Zr4V4SiGe3 in Pm / vdW-DF2 (remark: doubtful: it includes the strain energy of another functional's geometry) / E_form: -0.44 eV per atom